Calculated properties

1. Cu2TlCsCl4 [I222]: DFT-r2SCAN (remark: doubtful) effective mass of electrons 1.13 m_e
2. fluorite-type CoSi2 [Fm-3m], +1% biaxial strain in the (111) plane: DFT (LDA) ab-plane ρ × λ 9.298 10⁻¹⁶ Ω m², ρλ product along [001] 9.148 10⁻¹⁶ Ω m², total energy per atom referenced to zero strain 2.910 meV/atom, average in-plane stress (tensile positive) 3.708 GPa
3. CoRuZrSc [P4mm], (100) plane strained biaxially by -1.2%: DFT-r2SCAN (remark: doubtful) average Fermi velocity 3.543 10⁵ m/s
4. SbB3P2As2 [P3m1]: SevenNet-l3i5 (machine-learned potential) ΔEf -0.12 eV per atom
5. SnInMn2 [P4/mmm]: DFT-r2SCAN (remark: not the ground state) magnetic moment per atom 1.96 Bohr magnetons per atom
6. FePt2Ni [P4/mmm], -2.25% uniaxial strain along [001]: DFT (LDA) average DOS within approximately ±0.2 eV of the Fermi level 1.016 states/eV per atom, average Fermi velocity 2.898 10⁵ m/s, degree of spin polarisation around EF -54.59 %, maximum local spin moment 3.057 Bohr magnetons
7. Zn2MgO3 [I4/mmm], under 3 GPa pressure: rigid-ion Morse (force field) atomic volume 9.1 Å3/atom
8. LaH2Br [R-3m], at 1.5 GPa: r²SCAN+D3(BJ)-ATM atomic volume 17.9 Å3/atom